Computed values

Formula, Case, Method, Remark, Anion switching displacement relative to the cations (mean) [Å], Anion effective charge Z_eff averaged over its displacement [e]
polar orthorhombic (Pca21) Hf0.5Zr0.5O2 with Al on 3.12% of the cation sites and P on 3.12% of the cation sites, "stress-free, one quasi-random Hf15Zr15AlPO64 cell, uniform polarization reversal through the tetragonal structure", r²SCAN+rVV10, the tetragonal structure is distorted, 0.480, -1.95
Pca2_1 HfO₂:Ca with 3.12% Ca on the cation sublattice and 1.56% compensating plus 3.12% uncompensated V_O on the O sublattice, "stress-free, one quasi-random Hf31CaO61 cell, uniform polarization reversal with oxygen crossing the cation planes, through Pbcm", r²SCAN+rVV10, -, 0.711, -2.03
polar orthorhombic (Pca21) Hf0.5Zr0.5O2, "(011) film at -1% biaxial strain, one quasi-random Hf16Zr16O64 cell, uniform polarization reversal with the polar and spacer layers swapping roles", r²SCAN+rVV10, -, 0.585, -1.97
"HfO₂:(Sr,Ta) in the polar Pca2₁ phase, on 3.12% and 6.25% of cation sites respectively", "stress-free, one quasi-random Hf29Ta2SrO64 cell, uniform polarization reversal with oxygen crossing the cation planes, through Pbcm", r²SCAN+rVV10, -, 0.690, -2.04
polar orthorhombic (Pca21) ZrO2 with S on 1.56% of the anion sites, "stress-free, Zr32O63S cell, uniform polarization reversal with oxygen crossing the cation planes, through Pbcm", r²SCAN+rVV10, -, 0.663, -2.03
polar Pca2₁ HfO₂ containing Mg on 6.25% of cation sites together with compensating O-site vacancies on 3.12% of O sites, "(001) film at -2% biaxial strain, one quasi-random Hf30Mg2O62 cell, uniform polarization reversal with oxygen crossing the cation planes, through Pbcm", r²SCAN+rVV10, -, 0.734, -1.96
polar o-phase (Pca21) HfO₂ containing uncompensated O vacancies at a site concentration of 1.56%, "(001) film at 0% biaxial strain, Hf32O63 cell, uniform polarization reversal with the polar and spacer layers swapping roles", r²SCAN+rVV10, -, 0.576, -1.98
polar Pca2₁ Hf₀.₅Zr₀.₅O₂ containing Ca on 6.25% of cation sites together with compensating O-site vacancies on 3.12% of O sites, "(001) film at 0% biaxial strain, one quasi-random Hf15Zr15Ca2O62 cell, uniform polarization reversal with the polar and spacer layers swapping roles", r²SCAN+rVV10, -, 0.492, -1.98